1. ordered PtGe0.5Si0.5, (100)-oriented film, ~10 Å slab cut parallel to the {110} planes of the tetragonal parent structure: PBEsol calculated electronic band gap 0.00 eV